{"compound": "Mn6Co5Ga(132) slab", "space_group": "Cmmm", "method": "r²SCAN", "vacuum work function [eV]": 4.3}
{"compound": "TiTaRu2(331) slab", "space_group": "Fm-3m", "method": "r²SCAN", "vacuum work function [eV]": 4.1}
{"compound": "CoSeS(201) slab", "space_group": "P213", "method": "r²SCAN", "vacuum work function [eV]": 5.2}
{"compound": "NbNi15Sb4(100) slab", "space_group": "C2/m", "system": "nonmagnetic calculation", "method": "r²SCAN", "vacuum work function [eV]": 4.7}
{"compound": "Mn3C2(01-12) slab", "space_group": "R-3c", "method": "r²SCAN", "vacuum work function [eV]": 4.1}
{"compound": "Y2Co3Al9", "space_group": "Cmcm", "system": "(100) surface, no spin", "method": "r²SCAN", "vacuum work function [eV]": 4.0}
{"compound": "Zr6ZnO", "space_group": "P-1", "system": "(1-12) surface", "method": "r²SCAN", "vacuum work function [eV]": 3.6}
{"compound": "Hf2Ni(332) slab", "space_group": "I4/mcm", "system": "nonmagnetic calculation", "method": "r²SCAN", "vacuum work function [eV]": 4.0}